At the PBE+D3(BJ) level, a two-dimensional crystal of ReSSe in #164 (N = 2 layers) shows a near-Fermi-level density of states (DOS, window half-width ≈ 0.2 eV) of 0.620 states/eV per atom.

According to DFT (PBE), the (0001) surface of α-Zr in P63/mmc (15.5 Å film) has a near-Fermi-level density of states (DOS, window half-width ≈ 0.2 eV) of 1.334 states/eV per atom.

According to revPBE, Ta$_2$Si in #140 has a near-Fermi-level density of states (DOS, window half-width ≈ 0.2 eV) of 0.532 states/eV per atom.

At the DFT-LDA level, ZrVNi$_4$ in #12 shows a near-Fermi-level density of states (DOS, window half-width ≈ 0.2 eV) of 0.610 states/eV per atom.